First-principles data

We ran r2SCAN on Fe2Nb3V3 (space group C2/m) and found that its volume is 14 Å³/atom.